{"formula": "ordered W0.5Mo0.5S0.5Se1.5", "sg": "#10", "case": "ultrathin sheet, 1L nanosheet", "xc": "HSE06+D3", "remark": "doubtful", "E_vac − E_VBM [eV]": 5.58}
{"formula": "(11-20) SrAgBi surface", "sg": "#186", "case": "d_slab = 9.8 Å", "xc": "HSE06", "E_vac − E_VBM [eV]": 3.69}
{"formula": "zinc-blende BP", "sg": "F-43m", "case": "(110) surface, 9.6 Å film", "xc": "r²SCAN", "E_vac − E_VBM [eV]": 5.77}
{"formula": "HfO2", "sg": "Pmn21", "case": "(100) surface, 6.8 Å film", "xc": "HSE06", "E_vac − E_VBM [eV]": 6.72}
{"formula": "Sr4BiBr5", "sg": "C2/m", "case": "(100) surface, 9.2 Å film", "xc": "r²SCAN+D4", "E_vac − E_VBM [eV]": 3.51}
{"formula": "SbSe2", "case": "substitutional tellurium impurity at the selenium site (3-fold site) in a sheet, 1 of 48 replaced", "xc": "mBEEF", "E_vac − E_VBM [eV]": 5.43}
{"formula": "(001) LaScO3 surface", "sg": "#11", "case": "d_slab = 12.8 Å", "xc": "GGA-PBEsol", "E_vac − E_VBM [eV]": 5.33}
{"formula": "(110) In2AlAs3 surface", "sg": "#36", "case": "d_slab = 8.2 Å", "xc": "optB88-vdW", "E_vac − E_VBM [eV]": 5.43}
{"formula": "(100) KHBr2 surface", "sg": "#140", "case": "d_slab = 10.9 Å", "xc": "HSE06", "E_vac − E_VBM [eV]": 7.41}
{"formula": "(010) ZnTiN2 surface", "sg": "#33", "case": "d_slab = 9.7 Å", "xc": "LDA", "E_vac − E_VBM [eV]": 4.78}
{"formula": "(010) BiNbO4 surface", "sg": "#15", "case": "d_slab = 11.2 Å", "xc": "MS1", "E_vac − E_VBM [eV]": 7.48}
{"formula": "HfSeHBr", "sg": "#160", "case": "ultrathin sheet, 1L nanosheet", "xc": "r²SCAN+SOC", "remark": "doubtful", "E_vac − E_VBM [eV]": 6.27}
{"formula": "Ag2CdSiS4", "sg": "I-42m", "case": "(100) surface, 8.3 Å film", "xc": "HSE12", "E_vac − E_VBM [eV]": 6.62}
{"formula": "KAs2", "sg": "C2/m", "case": "(110) surface, 13.7 Å film", "xc": "GGA-PBEsol", "E_vac − E_VBM [eV]": 3.94}
{"formula": "(11-20) ordered ZnS0.75Te0.25 surface", "sg": "#160", "case": "d_slab = 7.8 Å", "xc": "GGA-PBEsol", "E_vac − E_VBM [eV]": 5.55}
{"formula": "(010) ordered Cd0.5Zn0.5O surface", "sg": "#36", "case": "d_slab = 6.3 Å", "xc": "r²SCAN+SOC", "E_vac − E_VBM [eV]": 5.50}